Simulation summary

formula & space group & case & method & result \\
\hline
Au5Al & P-62m & - & MACE-MPA-0 (machine-learned potential) & elastic constant C44 15.56 GPa; Poisson's ratio (Hill average) 0.448; longitudinal speed of sound in a polycrystal 3.092 km/s; transverse speed of sound in a polycrystal 0.948 km/s; elastic Debye temperature 123.6 K \\
tetradymite-type Bi$_{2}$SeTe$_{2}$ & - & Si$_\text{Bi}$ center, on 1 of 14 sublattice sites & rev-vdW-DF2 & computed gap between filled and empty levels 0.000 eV \\